## orthorhombic PdSi, (010) facet, film thickness 3.5 Å
DFT-PBEsol results
mean nearest-neighbor separation: 2.328 angstrom
extent of the slab's atomic coordinates along the surface normal: 1.458 angstrom
shortest interatomic distance: 2.328 angstrom

## tetragonal ordered MgSn₀.₅Si₀.₅N₂ (space group I4̄), O(N), site fraction 1/16
mBJ results
total spin magnetic moment of the cell: 1 μ_B
largest single-site spin moment (m_max): 0.304 μ_B